wurtzite AlN, Zn in an interstitial position, defect charge q = 0, n_def = 1 × 10^20 cm^-3, orientation-averaged by PBEsol (partly with r2SCAN force constants) + T-matrix and Boltzmann transport (remark: the same calculation in r2SCAN missed its lab check) -> phonon thermal conductivity at 300 K with mean free paths limited to 20 nm by boundary scattering 24.2 W/m·K, phonon thermal conductivity at 300 K with mean free paths limited to 100 nm by boundary scattering 44.6 W/m·K, phonon thermal conductivity at 300 K with mean free paths limited to 1000 nm by boundary scattering 66.1 W/m·K
4H-SiC [No. 186], Te at the C position, 4H structure, k site of the C sublattice, charge state 0, n_def = 1e20 cm⁻³, isotropic average by HSE06 (partly with r2SCAN force constants) + T-matrix and Boltzmann transport (remark: the same calculation in r2SCAN missed its lab check; from a small supercell, whose images affect the defect strongly) -> phonon thermal conductivity at 300 K with mean free paths limited to 20 nm by boundary scattering 23.8 W/m·K, phonon thermal conductivity at 300 K with mean free paths limited to 100 nm by boundary scattering 47.0 W/m·K, phonon thermal conductivity at 300 K with mean free paths limited to 1000 nm by boundary scattering 72.3 W/m·K
cubic BAs [No. 216], vacancy on the B sublattice, q = -3, defect density 1×10²⁰ cm⁻³, without phonon-carrier scattering by r2SCAN + T-matrix and Boltzmann transport (remark: this method missed its lab check on dopants that give free carriers; a lower structure may have been missed; this charge state may not be the stable one) -> phonon thermal conductivity at 300 K with mean free paths limited to 20 nm by boundary scattering 16.0 W/m·K, phonon thermal conductivity at 300 K with mean free paths limited to 100 nm by boundary scattering 35.1 W/m·K, phonon thermal conductivity at 300 K with mean free paths limited to 1000 nm by boundary scattering 59.7 W/m·K
β-Si3N4, Cr at the Si position, 1×10^20 uncharged defects per cm³, each with 2 unpaired electrons by r2SCAN + T-matrix and Boltzmann transport (remark: this method missed its lab check; leaves out scattering by the defect's spin or reorientation; this method makes the pure crystal's conductivity far too high) -> phonon thermal conductivity normal to the c-axis at 300 K 82.7 W/m·K, lattice contribution to the thermal conductivity in the c direction at 300 K 153 W/m·K
cubic diamond (C), substitutional Pd impurity, defect charge +2, carrier-phonon scattering not included by HSE06 (partly with r2SCAN force constants) + T-matrix and Boltzmann transport (remark: the same calculation in r2SCAN missed its lab check on dopants that give free carriers; rough, as it's largely extrapolated to long waves; from a small supercell, whose images affect the defect strongly) -> phononic thermal conductivity at 300 K with 1 × 10²¹ defects per cubic centimetre 138 W/m·K
zinc-blende GaAs, Fe at the Ga position, 1×10^20 uncharged defects per cm³, each with 5 unpaired electrons by r2SCAN + T-matrix and Boltzmann transport (remark: this method missed its lab check; leaves out scattering by the defect's spin or reorientation; the change in the bonds probably reaches beyond the atoms calculated) -> lattice thermal conductivity κ_L at 300 K in the mass-only approximation for defect scattering 41.7 W/m·K, κ_lat at 300 K with the defect modeled as a pure force-constant perturbation 35.9 W/m·K
zinc-blende InP [No. 216], Er at the In position, charge state 0, 1×10²⁰ defects per cm³ by PBEsol (partly with r2SCAN force constants) + T-matrix and Boltzmann transport (remark: the same calculation in r2SCAN missed its lab check) -> phonon thermal conductivity at 300 K with mean free paths limited to 20 nm by boundary scattering 3.60 W/m·K, phonon thermal conductivity at 300 K with mean free paths limited to 100 nm by boundary scattering 7.38 W/m·K, phonon thermal conductivity at 300 K with mean free paths limited to 1000 nm by boundary scattering 13.0 W/m·K
alpha-Al2O3 [R-3c], Au on Al's site, charge -2, Au relaxed off the site, no free-carrier scattering, 1e20 defects/cm³, averaged over directions by HSE06 (partly with r2SCAN force constants) + T-matrix and Boltzmann transport (remark: the same calculation in r2SCAN missed its lab check on dopants that give free carriers) -> lattice thermal conductivity κ_L at 300 K in the mass-only approximation for defect scattering 26.4 W/m·K